Calculated properties

Crystal; Symmetry; Case; Method; Remark; Result
Fe₂H₂OS₂Sr₂; I4/mmm; -; MACE-MPA-0 (machine-learned potential); -; B0 46 GPa
Ba3STe2; I4/mmm; -; DFT (r2SCAN); -; mh* (harmonic average over directions) 0.433 m0
Sr3AsBr3; Pm-3m; -; DFT (PBEsol); -; "min. optical phonon freq. at Γ (imag. as negative) 30.79 1/cm; mean electronic dielectric constant ε∞ 5.055; n_avg (long-wavelength limit, mean over directions) 2.248; Δn (ne − no) 0.000"
ordered CaTiSn₀.₅Si₀.₅O₅; C2; (010) biaxial strain, ε = +0.75%; hybrid DFT (HSE06); without LO-TO splitting; top zone-centre optical mode 938 1/cm